Relaxed structures from a DFT study of an O vacancy near the interface of Al2O3 on cation-terminated In0.5Ga0.5As(001)

They can include metastable forms and reference structures, such as a clean host or a free molecule. Learned potentials proposed many of the starting structures, and made any amorphous part.

A reaction's end (Al58As48Ga28H4In28O97), relaxed in HSE06:
263
Lattice="11.849 0 0 0 11.7451 0 0.4268 0.5867 31.418" pbc="T T T"
In 6.515 5.634 0.03
In 0.496 0.105 0.071
Ga 9.09 3.131 0.081
O 7.867 10.579 0.123
Ga 2.667 3.302 0.238
In 11.419 6.613 0.274
In 6.146 0.054 0.46
Ga 2.93 9.169 0.847
Ga 8.969 9.27 0.84
As 4.4 4.728 1.527
As 7.656 1.807 1.66
As 10.268 4.705 1.656
As 1.691 1.669 1.836
As 1.552 7.473 1.823
As 7.539 7.46 1.758
As 10.56 10.77 1.877
As 4.445 10.623 2.015
In 0.061 3.224 3.123
In 5.945 3.265 3.085
Ga 9.039 0.366 3.221
Ga 3.116 6.086 3.185
Ga 8.904 6.071 3.246
In 6.018 8.962 3.295
In 0.097 9.117 3.317
Ga 3.027 0.347 3.399
As 1.7 4.64 4.635
As 7.652 10.544 4.629
As 4.485 1.8 4.724
As 10.331 1.839 4.715
As 7.537 4.629 4.698
As 4.353 7.591 4.735
As 10.32 7.574 4.678
As 1.698 10.549 4.796
In 6.058 0.249 6.138
In 0.115 6.131 6.122
Ga 8.979 9.078 6.134
In 11.909 0.316 6.165
Ga 3.058 3.224 6.159
Ga 8.943 3.229 6.188
In 5.995 6.139 6.171
Ga 3.046 9.083 6.231
As 1.687 1.762 7.629
As 4.406 4.68 7.646
As 10.347 4.691 7.622
As 7.597 7.632 7.617
As 4.443 10.562 7.642
As 10.33 10.552 7.615
As 7.606 1.732 7.65
As 1.666 7.603 7.65
Ga 3.055 0.287 9.088
Ga 8.981 0.265 9.102
In 6.009 3.214 9.106
In 11.934 3.219 9.104
Ga 3.047 6.145 9.102
Ga 8.982 6.167 9.072
In 6.011 9.082 9.117
In 11.912 9.088 9.095
As 1.66 10.569 10.545
As 10.357 1.729 10.574
As 4.411 1.754 10.572
As 1.667 4.709 10.572
As 7.611 4.713 10.551
As 4.424 7.588 10.578
As 10.344 7.6 10.575
As 7.614 10.545 10.575
In 6.045 0.31 12.023
Ga 3.037 3.241 12.012
Ga 8.995 3.247 11.993
Ga 8.962 9.05 12.027
Ga 3.01 9.065 11.971
In 11.946 0.272 12.076
In 6.038 6.154 12.084
In 11.945 6.161 12.08
As 4.396 10.532 13.368
As 1.66 1.827 13.5
As 7.646 1.811 13.469
As 4.413 4.671 13.51
As 10.365 4.657 13.53
As 1.664 7.668 13.548
As 10.319 10.501 13.491
As 7.648 7.604 13.577
Ga 3.084 0.291 14.786
Ga 8.995 0.3 14.891
In 5.993 9.167 14.891
In 6.007 3.195 14.979
Ga 3.032 6.147 14.952
Ga 9.027 6.08 15.048
In 11.92 3.231 15.092
In 11.822 9.033 15.053
As 1.606 10.715 16.243
As 7.446 10.797 16.31
As 4.512 1.522 16.355
As 4.524 7.596 16.383
As 10.375 1.596 16.489
As 7.681 4.562 16.515
As 1.701 4.735 16.508
As 10.37 7.489 16.655
H 4.382 4.955 16.864
H 4.929 4.458 16.998
Ga 2.904 9.05 17.419
Ga 8.752 9.154 17.5
Ga 3.031 2.927 17.659
In 6.463 6.463 17.815
In 0.409 0.505 18.031
Ga 8.889 2.828 18.009
O 1.591 7.932 18.197
In 6.089 0.424 18.3
In 0.365 6.223 18.302
O 7.394 8.194 18.402
O 1.603 2.128 18.61
O 7.862 1.511 18.93
O 4.248 3.383 19.011
H 9.663 3.729 19.015
O 2.849 9.995 19.101
O 8.78 10.184 19.123
O 4.335 0.716 19.592
Al 1.405 8.952 19.608
O 5.763 10.29 19.679
O 0.804 4.657 19.763
O 6.033 5.861 19.783
Al 7.249 9.323 19.773
O 11.564 9.342 19.85
Al 4.49 4.906 19.867
O 11.664 11.777 19.947
Al 1.181 2.975 20.096
Al 10.229 10.643 20.137
Al 4.065 10.8 20.149
O 11.757 6.94 20.445
Al 4.386 2.252 20.599
Al 8.042 1.475 20.757
O 11.492 2.518 20.822
O 6.296 2.177 20.898
Al 3.186 6.716 20.941
O 2.316 8.234 20.941
O 9.603 0.491 21.121
O 2.617 2.933 21.133
O 7.223 8.217 21.194
Al 0.491 5.527 21.252
Al 11.037 8.337 21.334
O 4.805 3.989 21.409
Al 6.216 6.724 21.367
O 9.624 9.52 21.393
O 8.594 3.095 21.495
Al 11.45 0.855 21.637
O 3.208 10.59 21.783
Al 10.319 3.287 21.947
Al 6.708 3.678 21.903
O 7.384 11.92 21.927
O 2.137 5.668 22.018
O 4.589 6.96 22.03
O 4.333 1.146 22.171
O 10.995 4.908 22.234
O 6.964 5.434 22.338
O 1.277 0.916 22.39
Al 2.205 9.2 22.448
Al 3.089 4.087 22.465
O 9.933 7.39 22.477
Al 8.528 8.543 22.49
O 0.387 9.025 22.513
Al 6.016 1.073 22.608
Al 9.016 11.489 22.807
Al 2.889 12.068 22.832
O 10.9 11.418 23.005
O 11.039 2.308 23.244
O 6.557 2.678 23.349
Al 10.322 6.029 23.494
O 1.635 3.742 23.632
O 4.183 4.771 23.702
O 2.908 8.102 23.654
O 8.583 9.95 23.654
Al 1.079 2.053 23.79
Al 3.836 6.575 23.798
O 7.626 7.675 23.825
Al 11.852 10.212 23.794
O 8.882 1.151 23.956
Al 7.337 5.967 24.02
O 1.833 10.339 24.044
O 8.994 5.164 24.234
O 2.829 1.281 24.358
O 11.787 6.358 24.448
O 6.215 12.196 24.38
Al 7.373 1.767 24.588
Al 1.216 5.107 24.74
O 5.281 6.805 24.774
Al 10.341 1.685 24.911
Al 8.199 8.934 25.087
Al 2.431 8.998 25.097
O 12.118 1.459 25.233
O 6.83 4.795 25.236
O 11.065 9.556 25.224
Al 5.06 4.713 25.254
O 2.66 5.934 25.27
O 6.382 9.546 25.401
O 9.503 7.563 25.543
Al 8.561 4.142 25.718
Al 11.436 7.772 25.701
O 10.264 3.361 25.794
Al 3.727 1.489 25.881
Al 5.416 8.166 25.911
Al 6.114 11.232 25.865
O 7.865 2.518 26.047
O 4.639 3.066 25.967
O 1.277 8.322 26.211
O 3.752 8.786 26.221
O 9.782 0.505 26.289
O 1.052 4.315 26.324
O 4.617 11.839 26.543
O 8.628 9.701 26.676
Al 10.321 10.508 26.683
Al 0.771 1.058 26.837
O 4.552 5.379 26.929
Al 2.64 5.117 27.025
O 2.423 1.5 27.119
Al 11.442 3.669 27.101
O 11.163 6.581 27.056
Al 9.4 6.662 27.051
O 6.595 7.483 27.095
O 12.129 11.184 27.056
O 6.983 12.057 27.219
O 8.738 5.058 27.252
Al 8.489 1.297 27.376
Al 2.627 8.107 27.593
Al 4.871 3.685 27.735
O 11.582 2.072 27.877
O 1.943 6.466 27.989
Al 7.66 8.85 28.023
Al 5.618 6.347 28.139
O 3.12 3.822 28.214
O 10.852 9.462 28.201
Al 12.133 6.213 28.449
O 4.191 7.581 28.402
O 6.095 9.715 28.447
Al 5.441 12.139 28.353
O 4.932 2.116 28.471
O 8.774 2.691 28.522
O 6.278 4.633 28.483
O 8.888 7.476 28.462
Al 0.396 10.417 28.605
Al 8.016 4.24 28.721
O 11.767 4.503 28.693
O 1.99 9.539 28.683
Al 3.102 1.968 28.753
O 9.259 12.085 28.846
O 3.739 11.917 29.138
Al 10.623 1.383 29.239
Al 10.016 8.486 29.448
Al 5.22 8.576 29.425
O 8.473 9.524 29.495
O 11.465 7.197 29.68
O 11.793 11.76 29.723
O 6.187 7.117 29.764
Al 3.054 10.488 29.753
Al 8.082 11.172 29.776
O 6.53 12.046 29.838
O 1.737 2.13 29.917
Al 0.652 3.533 30.019
O 8.32 4.758 30.444
O 10.9 2.674 30.56
O 4.202 9.391 30.577
H 4.145 3.244 30.692
O 1.498 4.637 31.075
O 10.449 8.796 31.179
O 2.171 10.789 31.241

A reaction's end (Al58As48Ga28H4In28O97), relaxed in HSE06:
263
Lattice="11.849 0 0 0 11.7451 0 0.4268 0.5867 31.418" pbc="T T T"
In 6.516 5.63 0.033
In 0.504 0.092 0.079
Ga 9.094 3.125 0.085
O 7.883 10.582 0.13
Ga 2.677 3.297 0.245
In 11.426 6.606 0.278
In 6.152 0.047 0.464
Ga 2.936 9.155 0.848
Ga 8.978 9.264 0.848
As 4.403 4.727 1.529
As 7.658 1.804 1.66
As 10.27 4.701 1.656
As 1.695 1.663 1.837
As 1.554 7.467 1.827
As 7.539 7.458 1.756
As 10.566 10.766 1.882
As 4.446 10.618 2.01
In 0.063 3.219 3.123
In 5.946 3.262 3.087
Ga 9.04 0.364 3.222
Ga 3.119 6.082 3.189
Ga 8.904 6.068 3.245
In 6.018 8.96 3.294
In 0.101 9.112 3.321
Ga 3.029 0.342 3.4
As 1.699 4.638 4.633
As 7.65 10.543 4.627
As 4.484 1.798 4.723
As 10.329 1.84 4.712
As 7.535 4.63 4.696
As 4.351 7.594 4.732
As 10.318 7.571 4.677
As 1.698 10.548 4.795
In 6.056 0.248 6.138
In 0.112 6.128 6.121
Ga 8.975 9.076 6.132
In 11.905 0.316 6.162
Ga 3.054 3.223 6.158
Ga 8.941 3.23 6.186
In 5.992 6.142 6.167
Ga 3.045 9.084 6.232
As 7.602 1.736 7.646
As 1.678 1.764 7.626
As 4.401 4.686 7.636
As 10.342 4.691 7.619
As 1.662 7.605 7.645
As 7.59 7.635 7.615
As 4.438 10.565 7.64
As 10.324 10.554 7.607
Ga 3.047 0.292 9.084
Ga 8.974 0.266 9.097
In 6.006 3.227 9.096
In 11.924 3.218 9.105
Ga 3.041 6.145 9.097
Ga 8.975 6.168 9.069
In 6.003 9.085 9.117
In 11.905 9.091 9.086
As 1.648 10.573 10.535
As 10.343 1.729 10.573
As 4.4 1.775 10.552
As 1.657 4.713 10.564
As 7.61 4.714 10.551
As 4.416 7.587 10.572
As 10.335 7.607 10.563
As 7.603 10.554 10.57
In 6.042 0.347 12
Ga 3.028 3.25 12.007
Ga 8.982 3.24 12.004
Ga 2.993 9.062 11.959
Ga 8.952 9.053 12.018
In 11.933 0.273 12.071
In 6.034 6.157 12.079
In 11.931 6.166 12.068
As 4.377 10.569 13.313
As 1.645 1.835 13.491
As 7.613 1.83 13.489
As 4.406 4.677 13.503
As 10.362 4.659 13.524
As 1.649 7.664 13.535
As 10.299 10.51 13.486
As 7.642 7.612 13.569
Ga 3.063 0.287 14.764
In 5.995 9.236 14.823
Ga 8.982 0.317 14.892
Ga 3.059 6.175 14.945
In 5.976 3.227 15.021
Ga 9.003 6.058 15.041
In 11.8 9.028 15.033
In 11.931 3.253 15.095
As 1.567 10.723 16.226
As 4.503 1.493 16.339
As 4.508 7.702 16.278
As 7.458 10.783 16.316
As 10.357 1.626 16.483
As 7.649 4.583 16.521
As 1.759 4.736 16.496
As 10.358 7.467 16.635
Ga 2.876 9.066 17.388
Ga 8.695 9.072 17.497
Ga 3.04 2.901 17.633
In 6.259 6.399 17.766
In 0.375 0.512 18.011
Ga 8.849 2.843 17.998
H 4.692 5.286 17.993
In 0.362 6.206 18.249
O 1.625 7.891 18.206
In 6.076 0.39 18.288
O 7.323 8.124 18.375
O 1.595 2.115 18.591
O 7.828 1.516 18.934
O 4.212 3.245 19.041
H 9.63 3.723 19.021
O 2.823 9.989 19.093
O 8.752 10.11 19.127
O 4.366 0.667 19.628
Al 4.721 4.814 19.646
Al 1.394 8.928 19.595
O 0.828 4.648 19.738
H 3.444 6.015 19.691
Al 7.212 9.251 19.747
O 5.732 10.216 19.676
O 11.554 9.326 19.827
O 6.096 5.925 19.878
O 11.639 11.763 19.932
Al 1.186 2.96 20.081
Al 10.206 10.62 20.115
Al 4.059 10.756 20.143
O 11.802 6.95 20.449
Al 4.361 2.229 20.6
Al 8.024 1.489 20.755
O 11.495 2.511 20.819
O 6.278 2.227 20.92
O 2.335 8.266 20.95
O 9.587 0.493 21.114
O 2.6 2.9 21.148
Al 3.183 6.785 21.105
Al 0.488 5.507 21.222
O 7.241 8.227 21.224
O 4.762 4.082 21.332
Al 11.045 8.337 21.328
Al 6.261 6.731 21.431
O 9.65 9.53 21.411
O 8.59 3.103 21.505
Al 11.444 0.837 21.612
O 3.217 10.602 21.796
Al 10.321 3.281 21.944
Al 6.723 3.704 21.923
O 7.368 11.952 21.933
O 2.159 5.63 21.962
O 4.614 6.949 22.055
O 4.325 1.189 22.193
O 10.996 4.908 22.217
O 1.265 0.905 22.391
Al 3.116 4.073 22.439
O 6.974 5.434 22.405
O 9.945 7.39 22.476
Al 8.547 8.559 22.497
O 0.39 9.043 22.501
Al 2.199 9.233 22.465
Al 6.008 1.102 22.621
Al 9.009 11.506 22.803
Al 2.89 12.089 22.825
O 10.893 11.435 23.01
O 11.041 2.33 23.256
O 6.543 2.705 23.371
Al 10.327 6.024 23.488
O 1.647 3.749 23.624
O 2.898 8.074 23.637
O 4.2 4.753 23.71
O 8.588 9.968 23.66
Al 1.067 2.061 23.781
O 7.651 7.688 23.838
Al 11.841 10.218 23.791
Al 3.85 6.557 23.874
O 8.88 1.168 23.955
Al 7.336 5.988 24.075
O 1.828 10.319 24.052
O 9.005 5.18 24.263
O 6.212 0.467 24.388
O 2.823 1.269 24.365
O 11.795 6.351 24.442
Al 7.375 1.78 24.596
Al 1.219 5.099 24.744
O 5.325 6.822 24.772
Al 10.345 1.687 24.913
Al 8.212 8.947 25.093
Al 2.426 8.975 25.091
O 12.123 1.46 25.233
O 11.067 9.554 25.223
Al 5.088 4.627 25.252
O 6.844 4.785 25.266
O 2.664 5.936 25.265
O 6.394 9.553 25.406
O 9.514 7.571 25.561
Al 8.582 4.14 25.734
Al 11.434 7.766 25.705
O 10.278 3.361 25.805
Al 3.725 1.455 25.885
Al 5.434 8.175 25.922
Al 6.124 11.236 25.867
O 4.66 3.016 25.974
O 7.879 2.517 26.056
O 1.277 8.308 26.212
O 3.755 8.767 26.205
O 9.788 0.503 26.287
O 1.071 4.306 26.325
O 4.618 11.812 26.55
O 8.635 9.707 26.684
Al 10.327 10.508 26.687
Al 0.774 1.051 26.835
O 4.563 5.347 26.905
Al 2.654 5.102 27.031
O 2.428 1.483 27.126
Al 11.458 3.664 27.108
O 11.174 6.565 27.057
Al 9.411 6.658 27.063
O 6.613 7.474 27.093
O 12.133 11.177 27.055
O 6.988 12.058 27.222
O 8.749 5.055 27.268
Al 8.498 1.293 27.382
Al 2.633 8.094 27.588
Al 4.881 3.661 27.744
O 11.59 2.065 27.879
O 1.955 6.454 27.987
Al 7.67 8.847 28.028
Al 5.631 6.33 28.124
O 3.132 3.806 28.214
O 10.859 9.456 28.202
O 4.205 7.564 28.38
O 6.094 9.701 28.439
Al 5.45 12.119 28.361
O 4.94 2.096 28.483
O 8.775 2.683 28.53
O 6.283 4.619 28.48
Al 12.144 6.206 28.453
O 8.897 7.475 28.47
Al 0.406 10.408 28.604
Al 8.021 4.232 28.73
O 11.784 4.495 28.698
O 1.999 9.525 28.675
Al 3.109 1.949 28.761
O 9.273 12.078 28.846
O 3.746 11.899 29.142
Al 10.638 1.373 29.245
Al 5.224 8.558 29.419
Al 10.024 8.484 29.454
O 8.478 9.522 29.501
O 11.477 7.195 29.681
O 11.806 11.75 29.723
O 6.191 7.101 29.755
Al 3.06 10.47 29.754
Al 8.1 11.171 29.786
O 6.541 12.028 29.841
O 1.745 2.121 29.921
Al 0.662 3.525 30.029
O 8.322 4.752 30.448
O 10.908 2.668 30.562
O 4.202 9.366 30.572
H 4.152 3.238 30.695
O 1.508 4.632 31.078
O 10.456 8.792 31.183
O 2.175 10.773 31.238

A reaction's end (Al58As48Ga28H2In28O97), relaxed in HSE06:
261
Lattice="11.849 0 0 0 11.7451 0 0.4268 0.5867 31.418" pbc="T T T"
In 6.515 5.63 0.029
In 0.492 0.106 0.065
Ga 9.093 3.132 0.083
O 7.868 10.579 0.119
Ga 2.666 3.3 0.234
In 11.421 6.611 0.272
In 6.148 0.052 0.457
Ga 2.929 9.169 0.844
Ga 8.97 9.269 0.837
As 4.4 4.726 1.526
As 7.657 1.806 1.659
As 10.269 4.706 1.657
As 1.689 1.667 1.832
As 1.552 7.473 1.822
As 7.539 7.459 1.755
As 10.56 10.769 1.875
As 4.446 10.623 2.013
In 0.061 3.22 3.123
In 5.944 3.263 3.085
Ga 9.038 0.364 3.221
Ga 3.117 6.084 3.184
Ga 8.903 6.071 3.247
In 6.017 8.96 3.293
In 0.096 9.116 3.316
Ga 3.025 0.346 3.397
As 1.7 4.638 4.635
As 7.651 10.541 4.629
As 4.482 1.798 4.724
As 10.33 1.837 4.716
As 7.535 4.628 4.699
As 4.353 7.588 4.736
As 10.319 7.572 4.679
As 1.696 10.547 4.795
In 6.055 0.246 6.137
In 0.113 6.127 6.121
Ga 8.977 9.075 6.135
In 11.906 0.312 6.166
Ga 3.054 3.221 6.16
Ga 8.94 3.226 6.188
In 5.993 6.135 6.174
Ga 3.044 9.08 6.231
As 1.682 1.759 7.632
As 4.403 4.675 7.649
As 10.344 4.688 7.621
As 7.595 7.63 7.62
As 10.328 10.549 7.618
As 4.44 10.559 7.641
As 7.604 1.729 7.651
As 1.663 7.6 7.65
Ga 3.052 0.282 9.088
Ga 8.977 0.261 9.105
In 6.006 3.208 9.11
In 11.925 3.213 9.107
Ga 3.042 6.14 9.103
Ga 8.979 6.163 9.073
In 6.008 9.082 9.12
In 11.909 9.083 9.097
As 1.657 10.564 10.547
As 4.41 1.743 10.575
As 10.348 1.725 10.581
As 1.658 4.705 10.572
As 7.613 4.705 10.553
As 4.42 7.584 10.577
As 10.34 7.596 10.578
As 7.609 10.544 10.582
In 6.045 0.308 12.039
Ga 3.029 3.231 12.004
Ga 8.986 3.238 12.008
Ga 8.959 9.047 12.031
Ga 3.005 9.058 11.973
In 11.939 0.266 12.077
In 6.038 6.15 12.076
In 11.936 6.155 12.087
As 4.396 10.516 13.376
As 1.657 1.821 13.499
As 7.622 1.826 13.495
As 10.362 4.649 13.543
As 4.407 4.665 13.493
As 10.312 10.5 13.496
As 7.644 7.596 13.578
As 1.662 7.66 13.551
Ga 3.08 0.283 14.78
Ga 8.988 0.306 14.893
Ga 3.039 6.129 14.94
In 5.987 9.144 14.906
In 5.966 3.212 15.01
In 11.934 3.232 15.103
Ga 9.006 6.065 15.053
In 11.816 9.025 15.053
As 1.606 10.707 16.239
As 7.448 10.784 16.309
As 4.504 1.509 16.356
As 4.506 7.556 16.385
As 10.377 1.599 16.489
As 7.643 4.557 16.528
As 1.732 4.745 16.506
As 10.365 7.471 16.651
Ga 2.904 9.042 17.417
Ga 8.745 9.131 17.499
Ga 3.061 2.955 17.642
In 6.424 6.442 17.819
In 0.425 0.516 18.024
Ga 8.884 2.829 18.005
O 1.59 7.934 18.2
In 6.097 0.419 18.291
In 0.371 6.224 18.296
O 7.372 8.179 18.389
O 1.622 2.147 18.589
O 7.868 1.504 18.925
O 4.287 3.423 18.971
H 9.655 3.739 19.005
O 2.852 10 19.096
O 8.78 10.163 19.122
O 4.345 0.727 19.584
Al 1.407 8.957 19.609
O 5.762 10.291 19.672
O 0.81 4.666 19.755
O 6.04 5.871 19.798
Al 7.241 9.314 19.762
O 11.566 9.347 19.848
Al 4.497 4.923 19.866
O 11.671 11.781 19.937
Al 1.192 2.984 20.079
Al 10.231 10.644 20.129
Al 4.068 10.809 20.141
O 11.765 6.948 20.445
Al 4.404 2.265 20.587
Al 8.05 1.478 20.751
O 11.505 2.523 20.811
O 6.307 2.186 20.89
Al 3.194 6.728 20.944
O 2.324 8.245 20.941
O 9.611 0.493 21.112
O 2.633 2.945 21.109
Al 0.498 5.533 21.247
O 7.229 8.223 21.192
Al 11.042 8.344 21.334
O 4.813 3.994 21.4
Al 6.224 6.732 21.377
O 9.634 9.532 21.399
O 8.605 3.098 21.487
Al 11.459 0.859 21.627
O 3.214 10.601 21.779
Al 10.33 3.291 21.937
Al 6.721 3.684 21.897
O 7.391 11.926 21.921
O 2.144 5.673 22.014
O 4.596 6.968 22.035
O 4.342 1.16 22.162
O 11.002 4.913 22.227
O 6.972 5.437 22.339
O 1.287 0.926 22.379
Al 2.211 9.21 22.449
Al 3.099 4.091 22.455
O 9.936 7.394 22.474
Al 8.533 8.55 22.488
O 0.393 9.031 22.511
Al 6.024 1.08 22.602
Al 9.024 11.49 22.8
Al 2.9 12.082 22.821
O 10.909 11.426 23.001
O 11.047 2.312 23.236
O 6.567 2.683 23.343
Al 10.329 6.032 23.488
O 1.643 3.745 23.621
O 4.19 4.775 23.695
O 2.912 8.108 23.653
O 8.587 9.955 23.654
Al 1.085 2.057 23.784
Al 3.839 6.579 23.798
O 7.629 7.679 23.821
Al 11.856 10.216 23.792
O 8.889 1.154 23.949
Al 7.349 5.969 24.019
O 1.836 10.343 24.044
O 9.003 5.167 24.231
O 6.22 0.455 24.373
O 2.835 1.287 24.35
O 11.793 6.361 24.442
Al 7.38 1.77 24.583
Al 1.223 5.108 24.733
O 5.283 6.804 24.778
Al 10.348 1.686 24.903
Al 8.202 8.937 25.085
Al 2.434 9.003 25.096
O 12.124 1.46 25.226
Al 5.067 4.722 25.249
O 6.838 4.799 25.234
O 11.067 9.558 25.22
O 2.665 5.935 25.265
O 6.385 9.548 25.399
O 9.506 7.565 25.54
Al 8.568 4.143 25.714
Al 11.44 7.774 25.697
O 10.27 3.361 25.786
Al 3.731 1.494 25.875
Al 5.418 8.168 25.912
Al 6.117 11.235 25.858
O 7.87 2.519 26.043
O 4.644 3.071 25.96
O 1.28 8.324 26.208
O 3.755 8.79 26.22
O 9.787 0.505 26.282
O 1.058 4.316 26.316
O 4.619 11.842 26.535
O 8.631 9.702 26.674
Al 10.324 10.509 26.68
Al 0.774 1.06 26.832
O 4.558 5.382 26.928
Al 2.645 5.118 27.021
Al 9.404 6.663 27.048
O 2.427 1.503 27.113
Al 11.448 3.671 27.094
O 11.168 6.583 27.051
O 6.6 7.484 27.094
O 12.133 11.186 27.052
O 8.747 5.056 27.249
O 6.985 12.059 27.213
Al 8.493 1.295 27.369
Al 2.63 8.109 27.59
Al 4.876 3.686 27.729
O 11.585 2.074 27.871
O 1.947 6.468 27.985
Al 7.664 8.85 28.02
Al 5.624 6.347 28.137
O 3.125 3.823 28.209
O 10.855 9.464 28.2
Al 5.444 12.14 28.348
Al 12.137 6.215 28.445
O 4.195 7.583 28.399
O 6.099 9.716 28.446
O 4.936 2.117 28.464
O 8.789 2.689 28.517
O 6.287 4.631 28.477
O 8.892 7.476 28.459
Al 0.398 10.421 28.603
Al 3.106 1.971 28.748
Al 8.024 4.237 28.717
O 11.772 4.504 28.687
O 1.991 9.541 28.68
O 9.258 12.082 28.838
O 3.743 11.918 29.132
Al 10.615 1.392 29.231
Al 10.019 8.486 29.446
Al 5.223 8.577 29.424
O 8.476 9.523 29.494
O 11.468 7.197 29.678
Al 3.057 10.49 29.749
O 11.79 11.767 29.718
O 6.189 7.115 29.763
Al 8.083 11.171 29.772
O 6.533 12.047 29.833
O 1.741 2.133 29.913
Al 0.654 3.534 30.015
O 8.323 4.754 30.441
O 10.901 2.678 30.556
O 4.204 9.392 30.575
H 4.148 3.248 30.687
O 1.498 4.638 31.072
O 10.451 8.796 31.177
O 2.172 10.791 31.236
